hexafluorobutadiene adsorbed on α-quartz SiO2(0001) with 9.7 geminal silanols per nm², coverage 0.70 per nm², intact by r²SCAN+rVV10 (remark: this method missed its lab check) => adsorption energy (negative if bound) -0.47 eV